Calculated properties

Formula & Space group & System & Functional & Remark & Result \\
\hline
rhombohedral LaFeO$_3$ & R$\bar{3}$c, no. 167 & uniaxial strain ∥ [11$\bar{2}$0]: +2% & DFT-PBEsol & doubtful: the cells may differ in a second way, such as a distortion that only some of them made, so their differences needn't come from the stated change & density of states within about 0.2 eV of the Fermi energy 0.532 states/eV per atom; spin polarization P close to the Fermi level -64.16 %; strain energy per atom 1.946 meV atom⁻¹ \\
InGa$_2$AlP$_2$N$_2$ & P2, no. 3 & uniaxial strain ∥ [010]: +2% & AM05 & - & density of states within about 0.2 eV of the Fermi energy 0.086 states/eV per atom \\
SrMgAl4 & P6/mmm & on the lattice of SrMgGa4 & DFT (r2SCAN) & - & density of states within about 0.2 eV of the Fermi energy 0.360 states/eV per atom \\
TaPtS$_3$Se & P3m1, no. 156 & - & r2SCAN+rVV10+SOC & - & density of states within about 0.2 eV of the Fermi energy 0.343 states/eV per atom \\
VReSe4 & Cm & at 2 GPa & r2SCAN+D3(BJ) & - & density of states within about 0.2 eV of the Fermi energy 0.321 states/eV per atom \\
VCo3 & Pm-3m & +0.8% biaxial strain in the (001) plane & DFT-PBEsol & - & density of states within about 0.2 eV of the Fermi energy 0.833 states/eV per atom; average v$_F$ 2.804 10⁵ m/s; strain energy per atom 1.913 meV atom⁻¹; average in-plane stress (tensile positive) 3.575 GPa \\
Ti$_5$Co$_3$ & P4/mmm, no. 123 & - & DFT-PBEsol & - & density of states within about 0.2 eV of the Fermi energy 0.878 states/eV per atom; spin polarization P close to the Fermi level -0.01 %; highest spin magnetic moment among all atomic sites 0.409 μ_B \\
Fe4IrCoGe2 & P-4m2 & - & DFT-PBEsol & - & density of states within about 0.2 eV of the Fermi energy 0.484 states/eV per atom; spin polarization P close to the Fermi level 4.82 %; highest spin magnetic moment among all atomic sites 2.735 μ_B \\
Nd$_2$MnReSn$_2$ & P$\bar{4}$m2, no. 115 & - & DFT (r2SCAN) & doubtful & density of states within about 0.2 eV of the Fermi energy 1.107 states/eV per atom; spin polarization P close to the Fermi level 41.49 %; highest spin magnetic moment among all atomic sites 3.739 μ_B \\
Ce$_2$CN$_2$O$_2$ & P$\bar{3}$m1, no. 164 & cell parameters taken from Sm$_2$CN$_2$O$_2$ & PBEsol+SOC & - & density of states within about 0.2 eV of the Fermi energy 1.694 states/eV per atom; highest spin magnetic moment among all atomic sites 0.825 μ_B; largest magnitude of the atomic orbital moment μ$_L$ 0.720 μ_B \\
NbRu$_4$Al$_3$ & Cmmm, no. 65 & under biaxial strain of -0.8% in the (100) plane & rMS-RPBEl & - & density of states within about 0.2 eV of the Fermi energy 0.430 states/eV per atom \\
TiZr$_8$ & P6/mmm, no. 191 & - & hybrid DFT (HSE06) & - & density of states within about 0.2 eV of the Fermi energy 0.671 states/eV per atom \\
Fe3Rh5 & P4/mmm & - & BEEF-vdW & - & density of states within about 0.2 eV of the Fermi energy 1.323 states/eV per atom; spin polarization P close to the Fermi level 12.97 %; highest spin magnetic moment among all atomic sites 2.421 μ_B \\
Gd$_2$B$_3$C$_2$ & Cmmm, no. 65 & uniaxial strain ∥ [001]: -0.75% & HSEsol & - & density of states within about 0.2 eV of the Fermi energy 0.221 states/eV per atom; spin polarization P close to the Fermi level 11.26 %; highest spin magnetic moment among all atomic sites 7.050 μ_B \\
uranium iron sulfide (UFeS3) & No. 63 & - & DFT-PBEsol & - & density of states within about 0.2 eV of the Fermi energy 1.320 states/eV per atom; spin polarization P close to the Fermi level 87.02 %; highest spin magnetic moment among all atomic sites 1.623 μ_B \\
Nb4AlGa & Cmmm & - & DFT (LDA) & - & density of states within about 0.2 eV of the Fermi energy 0.992 states/eV per atom \\
Fe$_4$CoSn$_2$ & R$\bar{3}$m, no. 166 & at 6 GPa & DFT-PBEsol & - & density of states within about 0.2 eV of the Fermi energy 0.625 states/eV per atom; spin polarization P close to the Fermi level -4.67 %; highest spin magnetic moment among all atomic sites 2.360 μ_B \\
WPt2S4Se2 & P3m1 & - & DFT (LDA) & - & density of states within about 0.2 eV of the Fermi energy 0.131 states/eV per atom \\
PtAg & Fd$\bar{3}$m, no. 227 & - & BLYP & doubtful & density of states within about 0.2 eV of the Fermi energy 0.493 states/eV per atom \\
AuCu2Li & I-4m2 & - & WC & - & density of states within about 0.2 eV of the Fermi energy 0.260 states/eV per atom; average v$_F$ 10.00 10⁵ m/s \\
TaIrNi$_2$ & P4/mmm, no. 123 & cell parameters taken from TaCoNi$_2$ & BLYP & - & density of states within about 0.2 eV of the Fermi energy 0.286 states/eV per atom; average v$_F$ 3.047 10⁵ m/s; highest spin magnetic moment among all atomic sites 0.000 μ_B \\
TiIr$_2$Ga & I4/mmm, no. 139 & -3% uniaxial deformation along [001], cell otherwise fixed & hybrid DFT (HSE06) & - & density of states within about 0.2 eV of the Fermi energy 0.185 states/eV per atom; average v$_F$ 8.990 10⁵ m/s; strain energy per atom 17.27 meV atom⁻¹; stress along the uniaxial loading direction (positive for tension) -13.37 GPa \\
Y2Zn2In & P4/mbm & - & vdW-DF-cx & doubtful & density of states within about 0.2 eV of the Fermi energy 0.763 states/eV per atom \\
Sr$_2$MgPd$_4$Sb$_3$ & P$\bar{4}$m2, no. 115 & under biaxial strain of +1.2% in the (100) plane & DFT (r2SCAN) & - & density of states within about 0.2 eV of the Fermi energy 0.404 states/eV per atom; average in-plane stress (tensile positive) 1.732 GPa \\